DFT results

At the PBEsol + Boltzmann transport with a constant mean free path level, α-MoSi2 (r2SCAN structure) (remark: not checked against measurements) shows a Δρ⊥/ρ0 (orbital, averaged over three axes, Bλ = 100 T·nm) of 0.46 %, a Δρ⊥/ρ0 (orbital, averaged over three axes, Bλ = 1000 T·nm) of 27 %, an orbital Δρ/ρ (B ∥ I, three-axis average, Bℓ = 100 T nm) of 0.011 % and an orbital Δρ/ρ (B ∥ I, three-axis average, Bℓ = 1000 T nm) of 0.44 %.
According to LAK + Boltzmann transport with a constant mean free path, B2 YIn (Pm-3m) (r2SCAN structure) (remark: not checked against measurements) has a Δρ⊥/ρ0 (orbital, averaged over three axes, Bλ = 100 T·nm) of 0.79 %, a Δρ⊥/ρ0 (orbital, averaged over three axes, Bλ = 1000 T·nm) of 50 %, an orbital Δρ/ρ (B ∥ I, three-axis average, Bℓ = 100 T nm) of 0.13 % and an orbital Δρ/ρ (B ∥ I, three-axis average, Bℓ = 1000 T nm) of 3.3 %.